bare tetragonal SrTiO3(001), SrO-ended, ordered monolayer of the amine C10H6F17N (R-NH2 → RNH2*, R = 1H,1H,2H,2H-perfluorodecyl) | rev-vdW-DF2 (remark: this kind of calculation missed its lab check) | packing density with the lowest energy per molecule (out of 1.65, 2.2 and 3.3) 1.65 molecules/nm²
TaN (space group P-6m2), interstitial P, most stable site, P takes a site of N and pushes that atom out, P next to 1 N and 6 Ta, host N displaced off the lattice sites, P taken from P2 gas | r²SCAN+rVV10 on rescaled r²SCAN geometries (remark: not checked against measurements; the small cell strains the interstitial, raising its energy) | solution energy (without zero-point energy) 6.23 eV | solution energy (with zero-point energy from r2SCAN) 6.30 eV